DFT results

r²SCAN+rVV10 predicts that Sn3SiS6 [R3] (remark: doubtful: it relaxed to a cell whose proportions differ from the given one's by over 8%) has a V/N of 24 Å3/atom.
r2SCAN gives a (0 0 1) slab of Ag-Cu compound AgCu4 [C2/m] (4.1 Å thick film) a surface energy per unit area of 1.8 J m-2.